Computed values

[DFT (r2SCAN)] Ag2 Ga8 Pt1 (space group C2/m, #12): field gradient Vzz (Pt) = -4.66 ×10²¹ V/m², field gradient's asymmetry (Pt) = 0.68